Calculations on corundum-type diindium trioxide (space group #167) with r²SCAN yield a net moment of 0.00 μB per atom.